Calculated properties

Q: What does r2SCAN+rVV10 give for K₃SnS₃ (R3̄, no. 148)?
A: The crystallographic density Dx is 2.67 g/cc, the ΔE vs. competing phases is 10 meV per atom and the cohesive energy per atom is 3.42 eV/atom.

Q: What does r2SCAN+rVV10 give for Pt₂SbTe (R3m, no. 160)?
A: The crystallographic density Dx is 11.83 g/cc, the ΔE vs. competing phases is 78 meV per atom, the cohesive energy per atom is 4.71 eV/atom and the total DOS at the Fermi energy is 0.41 per eV per atom.

Task: estimate the r2SCAN+D4 result for aluminum oxyhydroxide (AlO(OH)) (R3m, no. 160).
Answer: crystallographic density Dx 3.20 g/cc and ΔE vs. competing phases 26 meV per atom
Experiment gives AlO(OH) (phase not stated) a density of 3.014 g/cm³.

Task: estimate the r2SCAN+rVV10 result for CsTaB6O12 (P-31c).
Answer: crystallographic density Dx 3.83 g/cc and cohesive energy per atom 6.74 eV/atom

Task: estimate the r2SCAN meta-GGA result for KTlNb2O6 (R3m).
Answer: crystallographic density Dx 6.49 g/cc, ΔE vs. competing phases 36 meV per atom and cohesive energy per atom 5.80 eV/atom

Task: estimate the r2SCAN meta-GGA result for Mg₅Hg₃Sb (P6₃/mcm, no. 193).
Answer: crystallographic density Dx 7.09 g/cc, ΔE vs. competing phases 140 meV per atom, cohesive energy per atom 1.55 eV/atom and total DOS at the Fermi energy 0.28 per eV per atom

Q: What does r2SCAN+rVV10 give for Rb₃As₂Cl₉ (P3̄m1, no. 164)?
A: The crystallographic density Dx is 3.11 g/cc, the ΔE vs. competing phases is -35 meV per atom and the cohesive energy per atom is 3.01 eV/atom.

Task: estimate the r2SCAN meta-GGA result for KMg₄BiAs₂ (P4/mmm, no. 123).
Answer: crystallographic density Dx 3.67 g/cc, ΔE vs. competing phases 97 meV per atom and cohesive energy per atom 2.60 eV/atom

Task: estimate the r2SCAN meta-GGA result for SrMg₂Pd₂ (P4/nmm, no. 129).
Answer: crystallographic density Dx 5.21 g/cc, ΔE vs. competing phases 65 meV per atom, cohesive energy per atom 3.23 eV/atom and total DOS at the Fermi energy 0.44 per eV per atom

Task: estimate the r2SCAN meta-GGA result for LaIrP (I4₁md, no. 109).
Answer: crystallographic density Dx 9.68 g/cc, ΔE vs. competing phases 35 meV per atom and total DOS at the Fermi energy 0.55 per eV per atom

Q: What does r2SCAN meta-GGA give for BaAu₂O₂ (I4₁/amd, no. 141)?
A: The crystallographic density Dx is 9.76 g/cc, the ΔE vs. competing phases is 73 meV per atom and the cohesive energy per atom is 4.16 eV/atom.

Task: estimate the r2SCAN+rVV10 result for NaTaOCl4 (C2).
Answer: crystallographic density Dx 3.86 g/cc, ΔE vs. competing phases 14 meV per atom and cohesive energy per atom 4.60 eV/atom